1. orthorhombic Co$_4$Ni (010) surface in Immm, 7.0 Å thin film: HSE (remark: doubtful: it includes the strain energy of another functional's geometry) surface energy γ 1.81 J m-2